Computed values

amorphous gallium zinc oxide with an atomic Ga:Zn ratio of 1:2, O atom (neighbours Zn at 1.89 Å (which has 4 O), Zn at 1.92 Å (4 O), Zn at 1.95 Å (4 O); 2.45 Å from the defect) at an O vacancy (charge +1; the missing O was bonded to 2 Ga and 2 Zn; nearest metals Ga at 1.7 Å, Zn at 2.4 Å, Zn at 2.7 Å, Ga at 2.9 Å and Zn at 3.3 Å) by HSE06 on r2SCAN geometries (remark: a learned potential made the glass; it may ionize in a larger cell; this form is never the stable one in HSE06) → net s spin on the atom (in its PAW sphere) 0.005 electrons, net p spin on the atom (in its PAW sphere) 0.044 electrons
gaseous WF5(OiPr), name: pentafluoro(isopropoxo)tungsten by binary-encounter-Bethe (BEB) theory on Hartree-Fock orbitals with an ωB97M-V threshold (remark: not checked against measurements; Hartree-Fock's electronic state may differ from DFT's) → total electron-impact ionization cross section at 12 eV 0.00441 Å², total electron-impact ionization cross section at 15 eV 0.438 Å², total electron-impact ionization cross section at 20 eV 2.28 Å², total electron-impact ionization cross section at 30 eV 7.39 Å², total electron-impact ionization cross section at 50 eV 12.9 Å², total electron-impact ionization cross section at 70 eV 15.1 Å²
SiH2Cl2/GaN(10-10), clean surface, coverage 1.01 per nm², reacted: split into SiH2Cl (on Ga and N) and Cl (on Ga), 1 Si-Cl bond opened by HSE06-D3//r2SCAN+rVV10 (remark: not checked against measurements; other products may be lower) → reactive adsorption energy from the gas (negative if exothermic) -3.54 eV
reactant complex of the gas-phase abstraction CuCl + H → Cu + HCl, spin doublet by ωB97X-D3(BJ) → entropy at 298 K and 1 bar relative to the separated reactants -92.9 J/(mol K), Cu-H distance (additional bond between the two reactants) 1.48 Å, Cu-H Mayer bond order (additional bond between the two reactants) 0.92, total Hirshfeld charge on the first reactant's atoms 0.16 e, net spin population on the first reactant's atoms 0.83
hydroxylated monoclinic HfO2(-111), with 2.3 terminal OH and 2.3 bridging OH per nm², surface Hf atom (bonded to 7 O, and to F of the adsorbate; 1.9 Å below the adsorbate-free surface's top heavy atom) beside reacted ClF3 (split into ClF2 (on Hf) and F (on Hf)), coverage 0.76 per nm² by HSE06 ΔSCF on r2SCAN+rVV10 geometries (remark: its lab check passed, but had no case like this; other products may be lower; less sure for a transition metal in a compound) → core-level Hf 4f7/2 binding-energy shift (relative to the substrate's own line) 0.67 eV
surface reaction MoO2Cl2* + SiI3* ⟶ MoO2Cl* + SiClI3* on the Si-terminated Mo3Si(110) slab by r2SCAN+rVV10//rev-vdW-DF2 (remark: this method puts whole depositions too far uphill) → reaction energy (each species adsorbed separately) 0.05 eV
gas-phase reaction RuH2(PF3)4 → RuH(PF3)4 + H by a collision-limit estimate on r2SCAN-D4//PBE0-D3(BJ) with Lindemann falloff (remark: not checked against measurements) → log10 of an upper bound on the rate constant in s⁻¹ (300 °C, in 100 Pa of N2) -11.4
tetragonal (P42/nmc) HfO2 with Be on 3.12% of the cation sites and compensating vacancies on 1.56% of the O sites, clamped to the polar phase's (001) plane at -2% biaxial strain, in its own lowest orientation, one quasi-random Hf31BeO63 cell by r²SCAN (remark: not checked against measurements; the tetragonal cell is distorted, and is tetragonal only on average) → shortest edge of the pseudocubic cell 4.944 Å, middle edge of the pseudocubic cell 5.116 Å, longest edge of the pseudocubic cell 5.143 Å